Computed values

Compound; Symmetry; Case; Method; Result
BaHfS3; #140; -; r2SCAN+rVV10; net moment 0.0 μB per atom
cubic Na3SbSe4; -; -; G₀W₀@r2SCAN (with r2SCAN's spin-orbit coupling added); "calculated least direct gap by G0W0 with spin-orbit coupling 2.48 eV; calculated excess of the least direct gap over the band gap by G0W0 with spin-orbit coupling 0.00 eV"
BaTeO3; #11; -; r2SCAN+rVV10; "density 5.67 g/cm³; energy above competing phases -23 meV/atom; cohesive energy 4.81 eV/atom"
RbCaI3; #62; temperature: 300; Boltzmann equation in PET-MAD, on a structure that the potential relaxed and DFT didn't; "mean lattice thermal conductivity at 300 K by the Boltzmann equation in a learned potential 0.37 W/(m K); lattice thermal conductivity in its best direction at 300 K by the Boltzmann equation in a learned potential 0.41 W/(m K); lattice thermal conductivity in its worst direction at 300 K by the Boltzmann equation in a learned potential 0.32 W/(m K); ratio of the best direction's lattice thermal conductivity to the worst's at 300 K by the Boltzmann equation in a learned potential 1.28; mean lattice thermal conductivity with one isotope of each element at 300 K by the Boltzmann equation in a learned potential 0.37 W/(m K); mean width of the phonons, as a share of their frequency, at 300 K by the Boltzmann equation in a learned potential 7.1 %"
KOH·H2O; Cm; -; r2SCAN+rVV10; "density 2.00 g/cm³; energy above competing phases 6 meV/atom; cohesive energy 3.60 eV/atom"
LiBa2Fe2N3; #15; gap: own, wavelength: 589, thickness: 500; r²SCAN; "calculated height of the onset of absorption above the band gap 0.11 eV; calculated Kane energy of the transition across the least direct gap 0.17 eV; refractive index at 589 nm 3.18; birefringence at 589 nm 0.470"
BaZnSiO4; #82; -; HSE; calculated least direct gap 5.91 eV
Ti2TlC; P63/mmc; -; GGA-PBEsol; "logarithmic mean energy of the phonons that couple 28.3 meV; product of λ and the phonons' mean square energy 195 meV²"
Zr2Nb3Mo; #166; -; r²SCAN; energy of formation 0.0 eV per atom
La3Th; #221; -; PBEsol with the coupling to phonons; Sommerfeld coefficient γ 60.91 mJ/(mol K²)
H5O2F; #5; -; r²SCAN; volume 9 Å³ per atom
K2PtAt6; #225; -; r2SCAN+rVV10; "density 6.89 g/cm³; states at Fermi level 0.143 per eV per atom"